{"compound": "a Ga vacancy near the interface of Si3N4 on the polar faces of Al0.25Ga0.75N", "system": "3.9 Å into the Al0.25Ga0.75N from interface 2, the N face, (000-1), of Al0.25Ga0.75N against Si3N4, at a site bonded to 4 N", "method": "HSE06", "remark": "one site in one model; shallow levels aren't counted; a nearby site is lower; a lower state of another sort isn't counted; the defect moves or rebonds away from this site", "preferred charge state in the p-type limit (Fermi level at the Al0.25Ga0.75N VBM) [e]": 4, "thermodynamically stable charge state at EF = E_CBM in Al0.25Ga0.75N [e]": -3}
{"compound": "gallium dangling bond back-bonded to three N atoms with an O atom added, near the interface of Al2O3 on Al0.25Ga0.75N(0001)", "system": "0.8 Å into the Al0.25Ga0.75N from interface 1, the Ga face, (0001), of Al0.25Ga0.75N against Al2O3", "method": "HISS", "remark": "one site in one model; shallow levels aren't counted; a lower structure may be missing; the passivant also bonds to other atoms", "preferred charge state in the p-type limit (Fermi level at the Al0.25Ga0.75N VBM) [e]": 1, "thermodynamically stable charge state at EF = E_CBM in Al0.25Ga0.75N [e]": -1}
{"compound": "Ga_Si defect near the interface of SiO2 with the polar faces of Al0.25Ga0.75N", "system": "1.2 Å into the amorphous SiO2 from interface 2, the N face, (000-1), of Al0.25Ga0.75N against SiO2, at a site bonded to 1 N + 3 O", "method": "HISS", "remark": "one site in one model; shallow levels aren't counted; includes a wider rearrangement of the stack", "preferred charge state in the p-type limit (Fermi level at the Al0.25Ga0.75N VBM) [e]": 1, "thermodynamically stable charge state at EF = E_CBM in Al0.25Ga0.75N [e]": -1}